Calculations on a sheet of ZrSSe [P-3m1] (3 layers) with HSE yield a computed smallest direct gap of 1.979 eV. Calculations on a two-dimensional (2D) nanosheet of GaInSe₂ [R3m] (2L) with PBE+D3(BJ) yield a computed smallest direct gap of 1.099 eV.